Simulation summary

Task: estimate the r²SCAN result for AlP (space group Pbam).
Answer: reflectance at a wavelength of 58.4 nm from time-dependent density functional theory 4.8 %, reflectance at a wavelength of 30.4 nm from time-dependent density functional theory 0.15 %, absorption length at 58.4 nm (TDDFT) 59.6 nm and absorption length at 30.4 nm (TDDFT) 318.1 nm